AlCo6Ga2 in C2/m, no. 12 was studied in r2SCAN, where its average nearest-neighbor distance at the 14-coordinate Co site equals 2.659 Å. Al5Co2Ru3 in P2/m, no. 10 was studied in r2SCAN, where its average nearest-neighbor distance at the 14-coordinate Co site equals 2.686 Å.